| formula | symmetry | system | functional | frequency at 50% cumulative lattice thermal conductivity for 100 nm grains [cm^-1] | frequency at 90% cumulative lattice thermal conductivity for 100 nm grains [cm^-1] |
|---|---|---|---|---|---|
| CuIrSiS₄ | Imma | at 600 kelvin | r2SCAN | 74 | 192 |
| CsHoZnSe₃ (cesium holmium zinc selenide) | Cmcm | at 300 kelvin | r²SCAN+rVV10 | 46 | 134 |
| Si₂BP | I4̄2d | at 600 kelvin | r2SCAN | 174 | 348 |
| Ti-Mn-Pt-Al compound TiMnPtAl | F4̄3m | at 300 kelvin | r2SCAN | 99 | 287 |
| beta-LaB₅O₉ | - | at 600 kelvin | r2SCAN | 78 | 608 |
| BaSi(PO₄)₂ | C2/m | at 600 kelvin | r2SCAN | 202 | 552 |
| double perovskite Ca₂InSbO₆ | - | at 600 kelvin | r2SCAN | 78 | 385 |
| AsP | R3̄m | at 600 kelvin | r²SCAN+rVV10 | 98 | 148 |
| Ho₂Se₃ (holmium selenide) | Fddd | at 600 kelvin | r²SCAN+rVV10 | 38 | 90 |
| Mg₂MnCr₃S₈ (magnesium manganese chromium sulfide) | R3̄m | at 600 kelvin | r2SCAN | 71 | 207 |
| KLuO₂ (potassium lutetium oxide) | R3̄m | at 600 kelvin | r2SCAN | 103 | 173 |
| olivine-type LiScSiO₄ | - | at 300 kelvin | r2SCAN | 99 | 275 |